## Sc₂PtCd [Fm-3m, cubic]
DFT-r2SCAN results
net moment: 0.00 μB per atom